| formula | space group | case | theory | remark | result |
|---|---|---|---|---|---|
| Ba₂Ag₃Se₂S₂ | I4/mmm, No. 139 | (100) facet, thickness t = 9.5 Å | r²SCAN | - | electronic density of states near the Fermi level (within about 0.2 eV) 0.282 states/eV per atom |
| CdYCu | P-62m | - | LAK | - | calculated VBM–CBM gap 0.00 eV |
| CrCuAl | P4/nmm | (110) surface, 8.3 Å film | HSE | - | WF 4.95 eV |
| TiTaSn₄ | I4/mcm, No. 140 | Bi_{Ta}, site fraction 1/4 | r²SCAN+SOC | - | substitution energy 1.53 eV |
| SrCa₂Zn₂Ga₂ | R3̄m, No. 166 | - | PET-OMAD-S (machine-learned potential) | - | heat of formation -0.36 eV/atom |
| Au₆Cu₃Ga₂ | P1̄, No. 2 | (100) facet, thickness t = 4.6 Å | GGA-PBEsol | doubtful | electronic density of states near the Fermi level (within about 0.2 eV) 0.326 states/eV per atom |
| MgBeZn₂O₄ | I4̄2m, No. 121 | (100) facet, thickness t = 6.6 Å | BEEF-vdW | doubtful: it includes the strain energy of another functional's geometry | surface energy γ 2.66 J/m2 |
| Y₃NiGa₃Si₂ | P31m, No. 157 | - | r²SCAN | - | electronic density of states near the Fermi level (within about 0.4 eV) 0.415 states/eV per atom |
| Sr₃MgIn | Cmcm, No. 63 | (001) facet, thickness t = 8.7 Å | HISS | - | calculated VBM–CBM gap 0.00 eV |
| BaLa₂Co | P3̄m1, No. 164 | (112̄0) facet, thickness t = 8.1 Å | mBEEF | - | WF 2.57 eV |
| AlSb | P42/mnm | neutral Al vacancy, 32-atom cell, Al-rich | r²SCAN | doubtful | E_f 2.88 eV |
| MgCd₅S₂Te₄ | P1, No. 1 | Hᵢ (q = 0), 24-atom simulation cell | optB86b-vdW | - | calculated largest spacing between adjacent energy levels near the Fermi level 0.234 eV; calculated energy of the lowest unoccupied state relative to the highest occupied state 0.000 eV |
| YSc3GaN5 | Imm2 | - | GGA-PBEsol | - | volume 11.6 Å^3/atom |
| RuIr₈ | - | (110)-oriented slab, thickness ≈ 12 Å, indexed as {100} in the underlying cubic cell | r²SCAN | - | electronic density of states near the Fermi level (within about 0.2 eV) 0.943 states/eV per atom |
| YHf₂Rh₃ | P4/mmm, No. 123 | - | vdW-DF3-opt1 | - | calculated VBM–CBM gap 0.00 eV |
| WRh₈ | - | (110)-oriented slab, ~11 Å thick ({100} of the parent cubic lattice), outermost Rh replaced by Co | DFT-LDA | - | WF 4.82 eV |